First-principles data

barium palladium platinum oxide Ba₄Pd₂PtO₁₀ in P2₁/c
functional: DFT-r2SCAN
r²SCAN bandgap excluding SOC: 1.16 eV

(C₆H₆O₂)(C₁₀H₂N₄) in P-1
functional: r²SCAN+rVV10
hull distance: 347 meV per atom
cohesive energy (E_coh): 5.52 eV per atom
ρ: 1.50 g cm⁻³

Ba₃Ag₂Bi₄ intermetallic in C2/m
functional: r²SCAN+rVV10
N(EF): 0.083 per eV per atom

vanadium molybdenum telluride VMo₂Te₆ in C2/m
functional: r²SCAN+rVV10
average volume of vanadium atoms by Bader partitioning: 11.8 Å^3
average volume of molybdenum atoms by Bader partitioning: 15.5 Å^3
average volume of tellurium atoms by Bader partitioning: 32.2 Å^3

NbRhIr₂ intermetallic in P4/mmm
functional: DFT-r2SCAN
bulk elastic modulus: 317 GPa

NaAsF6 in Fm-3m
functional: DFT-r2SCAN
C11: 66.4 GPa
C12: 5.4 GPa
C44: 4.3 GPa

C20H13IO2S in P-1
functional: r²SCAN+rVV10
C 2p orbital occupancy per atom: 2.8
occupied C 2p band center relative to the valence band maximum: -4.73 eV
H 1s orbital occupancy per atom: 0.7
occupied H 1s band center relative to the valence band maximum: -5.82 eV
O 2p orbital occupancy per atom: 4.4
occupied O 2p band center relative to the valence band maximum: -4.03 eV

CaAuCd in Pnma
functional: DFT-r2SCAN
density of states at the Fermi level with spin-orbit coupling: 0.42 per eV per atom